Calculated properties

Calculations on ordered Mg0.5Hg0.5S in R-3m, no. 166 with r2SCAN+D3(BJ) (remark: doubtful) yield an average electron effective mass of 0.41 m_e.